We ran r²SCAN+U+rVV10 on CrBrCl2 (C2/m) and found that its electron occupation of the 3d subshell per chromium atom is 4.5, its barycentre of the filled part of the Cr 3d band referenced to the valence band edge Ev is -2.37 eV, its electron occupation of the 4p subshell per bromine atom is 5.3, its barycentre of the filled part of the Br 4p band referenced to the valence band edge Ev is -1.85 eV, its electron occupation of the 3p subshell per chlorine atom is 5.4 and its barycentre of the filled part of the Cl 3p band referenced to the valence band edge Ev is -2.60 eV.
When Ca2Ni4ZnAs3 (P-4m2) is calculated with r2SCAN, the electron occupation of the 3d subshell per nickel atom is 9.0, the occupied Ni 3d band centre relative to EF is -1.98 eV, the electron occupation of the 3d subshell per zinc atom is 10, the occupied Zn 3d band centre relative to EF is -7.67 eV, the electron occupation of the 4s subshell per arsenic atom is 1.7 and the occupied As 4s band centre relative to EF is -11.96 eV.
We ran r2SCAN on La3RhAl3Ge2 (P-62m) and found that its electron occupation of the 3p subshell per aluminum atom is 2.0, its occupied Al 3p band centre relative to EF is -2.93 eV, its electron occupation of the 4s subshell per germanium atom is 1.3, its occupied Ge 4s band centre relative to EF is -8.44 eV, its electron occupation of the 4p subshell per germanium atom is 2.8 and its occupied Ge 4p band centre relative to EF is -2.28 eV.
When C18H11BF5NO (P-1) is calculated with r²SCAN+rVV10, the electron occupation of the 2p subshell per oxygen atom is 4.6, the barycentre of the filled part of the O 2p band referenced to the valence band edge Ev is -4.99 eV, the electron occupation of the 2p subshell per nitrogen atom is 3.6, the barycentre of the filled part of the N 2p band referenced to the valence band edge Ev is -6.14 eV, the electron occupation of the 2p subshell per fluorine atom is 5.3 and the barycentre of the filled part of the F 2p band referenced to the valence band edge Ev is -5.71 eV.